DFT results

Within r2SCAN, O_i in 2H-AlN (net charge 0 e) (remark: such values missed their lab check) is found to have an initial-state N 1s core-level binding energy shift relative to the pristine crystal for an atom 4.3 Å from the defect center of 0.35 eV.